compound & space group & system & functional & result \\
\hline
MgZn3O4 & Cmcm & (1 1 0) face, 11.0 Å thick film & GGA-PBEsol & specific surface energy 0.83 J/m^2 \\
YRu2Ga2B & P4/mmm & - & BLYP & average DOS within approximately ±0.4 eV of the Fermi level 0.372 states/eV per atom \\
Ti3SiCN & P-3m1 & neutral point defect B_i, 48-atom supercell & HSE & average DOS within approximately ±0.4 eV of the Fermi level 0.279 states/eV per atom \\
W4Mo5 & I4/mmm & (110) surface, 13.3 Å film & GGA-PBEsol & average DOS within approximately ±0.2 eV of the Fermi level 0.682 states/eV per atom \\